DFT results

r²SCAN gives W<sub>3</sub>Ta<sub>3</sub>BaN<sub>9</sub> in P31m, No. 157 a shear modulus μ of 80 GPa and an E-modulus of 206 GPa.